{"compound": "NaTcO(AsO4)", "space_group": "Pnma", "system": "(011)-oriented surface", "method": "r²SCAN", "surface formation energy [J m⁻²]": 0.54}
{"compound": "Y3Rh2Ge", "space_group": "Pnma", "method": "r²SCAN", "E_f [eV/atom]": -0.84}
{"compound": "CaMnHf2Se6", "space_group": "P212121", "method": "r²SCAN", "cell volume per atom [Å^3/atom]": 24.6}
{"compound": "TeO2", "space_group": "P21/c", "method": "r²SCAN+D4", "bulk modulus [GPa]": 29, "experiment": "TeO2 (tetragonal, P41212): bulk modulus 46.75 GPa (298 K, isothermal, Hill average from single-crystal constants, ultrasonic pulse)"}
{"compound": "MgW2CoP4", "space_group": "Pnnm", "method": "r²SCAN+rVV10", "density [g cm⁻³]": 7.98, "formation energy ΔE_cp relative to the most competing phases [meV atom⁻¹]": 139, "cohesive energy E_c [eV/atom]": 5.14, "electronic density of states at the Fermi level N(E_F) [per eV per atom]": 0.13}
{"compound": "tetragonal MnCuAs", "method": "r²SCAN+rVV10", "bulk modulus [GPa]": 88}
{"compound": "MgNb2Si", "space_group": "P42/mmc", "method": "r²SCAN", "cell volume per atom [Å^3/atom]": 16.7}
{"compound": "Th2OsTe", "space_group": "R-3m", "method": "the RPA on the bulk modulus (on r²SCAN's orbitals)", "bulk modulus K calculated within the RPA [GPa]": 91}
{"compound": "FeSb3O6", "space_group": "P21/c", "method": "r²SCAN+U+rVV10", "E_f [eV/atom]": -1.53}
{"compound": "Cu2Ta3NbO11", "space_group": "C2/c", "method": "r²SCAN", "density [g cm⁻³]": 7.45, "formation energy ΔE_cp relative to the most competing phases [meV atom⁻¹]": 38, "cohesive energy E_c [eV/atom]": 6.64}
{"compound": "chalcopyrite CuAlSe2", "method": "r²SCAN+rVV10", "E_f [eV/atom]": -0.74}
{"compound": "CoGeS3", "space_group": "Cc", "method": "r²SCAN", "magnetization M [μB per atom]": 0.00}
{"compound": "Ca3Fe2B4C4AsP", "space_group": "Aea2", "method": "r²SCAN", "magnetization M [μB per atom]": 0.00}
{"compound": "ZnSnP2", "space_group": "P-4m2", "method": "r²SCAN+rVV10", "density [g cm⁻³]": 4.57, "formation energy ΔE_cp relative to the most competing phases [meV atom⁻¹]": -30, "cohesive energy E_c [eV/atom]": 3.32, "experiment": "ZnSnP2 (chalcopyrite, I-42d): density 4.52 g/cm³ (298 K, X-ray)"}
{"compound": "MnCo2As", "space_group": "Fm-3m", "system": "(331)-oriented surface", "method": "r²SCAN", "surface formation energy [J m⁻²]": 1.73}
{"compound": "Sb2B4O5F8", "space_group": "P1", "method": "r²SCAN+rVV10", "bulk modulus [GPa]": 24}